DFT results

crystal & symmetry & system & method & calculated VBM–CBM gap [eV] \\
\hline
BeCd$_{3}$S$_{2}$Se$_{2}$ & R3m, no. 160 & - & HISS & 0.95 \\
NaLi$_{2}$Zr$_{3}$Rh$_{3}$Sn$_{3}$ & Imm2, no. 44 & at 9 GPa & AK13 & 1.52 \\
NaCaLaF$_{6}$ & P3, no. 143 & -2% biaxial strain in the (0001) plane & vdW-DF3-opt1 & 7.25 \\
Zr$_{4}$CoCu & Cmmm, no. 65 & - & HISS & 0.00 \\